## orthorhombic CuGeO3 (Pmma), Cl substituting for O (3-fold site), 1 in 24
rVV10 results
remark: not the ground state
substitution energy: 1.13 eV

## Ag2ZnSnS4 (I-42m), Hg substituting for Ag, 1 in 8
rMS-RPBEl results
remark: doubtful: it includes the strain energy of another functional's geometry
substitution energy: 0.71 eV

## AlAs₂In₃Sb₂ (Amm2, orthorhombic), substitutional Hg impurity at the In site (site 2 of 2), 1/12 substitution
PET-OMat-S (machine-learned potential) results
substitution energy: 0.79 eV

## scheelite-type BaO₄W (I4₁/a, tetragonal), substitutional Ti impurity at the Ba site, 1/4 substitution
GGA-PBEsol results
substitution energy: 4.50 eV

## HgSe₂Te₂Zn₃ (P3m1, trigonal), substitutional P impurity at the Se site (next to 4 Zn), 1/8 substitution
HSE results
remark: doubtful: it includes the strain energy of another functional's geometry
substitution energy: 1.69 eV

## Ba₅Cr₅O₁₄ (P-3m1, trigonal), substitutional S impurity at the O site (2-fold site), 1/14 substitution
r²SCAN results
remark: not the ground state
substitution energy: 2.23 eV

## Y3Pd4Ga4 (C2/m), Pb substituting for Ga, 1 in 12
GGA-PBEsol results
substitution energy: 1.05 eV

## Ca3AsP2 (P-62m), Si substituting for As, 1 in 6
DFT-LDA results
remark: doubtful: it includes the strain energy of another functional's geometry
substitution energy: 1.86 eV

## Ge₈SSe₇ (Pm, monoclinic), substitutional Br impurity at the Se site (site 3 of 5), 1/14 substitution
rVV10 results
substitution energy: 0.16 eV

## Au₂Ge₂La (I4/mmm, tetragonal), substitutional Ni impurity at the Au site, 1/10 substitution
MACE-MPA-0 (machine-learned potential) results
substitution energy: -0.15 eV

## PtS (P4₂/m, tetragonal), substitutional Ta impurity at the Pt site (site 1 of 3), 1/16 substitution
r²SCAN results
substitution energy: 0.96 eV

## MnRh₅Se₈ (I-4m2, tetragonal), substitutional S impurity at the Se site (next to 4 Rh), 1/16 substitution
GGA-PBEsol results
substitution energy: -0.19 eV